ZnWO4 (P2/c) / r2SCAN / ΔHf -2.14 eV per atom; vs lab value: formation enthalpy -294.6 kcal/mol (sanmartinite, 298 K)
(110)-oriented MgCu2-type ZrZn2 surface, a half-occupied layer of Zn termination above ZrZn / r2SCAN / mean in-plane tensile surface stress 1.1 N/m